DFT results

[AM05] trigonal IrNiPtCu3 (space group P3m1, no. 156), periodic 1/1 multilayer: DOS near E_F (about ±0.4 eV) = 0.840 states/eV per atom, spin polarisation near the Fermi level = -17.93 %, highest spin moment of any atom = 0.638 μ_B
[DFT-LDA] hexagonal MoTaS4 (space group P-6m2, no. 187): DOS near E_F (about ±0.4 eV) = 0.332 states/eV per atom
[r²SCAN+rVV10] trigonal TiReS2TeSe (space group P3m1, no. 156), periodic 1/1 multilayer: DOS near E_F (about ±0.4 eV) = 0.671 states/eV per atom
[DFT (PBE)] monoclinic PtPdTe4 (space group P2/m, no. 10): DOS near E_F (about ±0.4 eV) = 0.430 states/eV per atom
[rev-vdW-DF2] tetragonal ThSiTe (space group I4/mmm, no. 139): DOS near E_F (about ±0.4 eV) = 0.284 states/eV per atom
[r2SCAN meta-GGA] tetragonal InSn (space group P4/mmm, no. 123), periodic 1/1 multilayer: DOS near E_F (about ±0.4 eV) = 0.487 states/eV per atom, ħω_p (directional average) = 10.10 eV, ab-plane unscreened plasma frequency = 10.30 eV, intraband plasma energy for polarisation parallel to the c axis = 9.697 eV, bulk resistivity × MFP, directional mean = 7.211 10⁻¹⁶ Ω m², in-plane ρλ product = 7.002 10⁻¹⁶ Ω m²
[DFT (PBE)] hexagonal Co2AgPd (space group P-6m2, no. 187), periodic 1/1 multilayer: DOS near E_F (about ±0.4 eV) = 1.133 states/eV per atom, spin polarisation near the Fermi level = -73.28 %, highest spin moment of any atom = 1.862 μ_B
[DFT (PBEsol)] Li2Mg2BiAs (space group P4mm), 1 + 1 superlattice: DOS near E_F (about ±0.4 eV) = 0.168 states/eV per atom